{"formula": "CrPt6In", "sg": "P4/mmm", "case": "substitutional manganese on the chromium site, 1 in 4", "xc": "HSE", "density of states within about 0.4 eV of the Fermi energy [states/eV per atom]": 0.529, "spin polarization around the Fermi energy [%]": 13.06, "net spin magnetic moment per cell [Bohr magnetons]": 18.01, "maximum local spin moment [Bohr magnetons]": 4.374}